Calculations on PdZr$_2$N in Cmcm, #63 with r²SCAN yield a lightness (L*) of 78, a CIE a* of 0.00, a CIE b* of 7 and a chroma (C*$_{ab}$) of 7.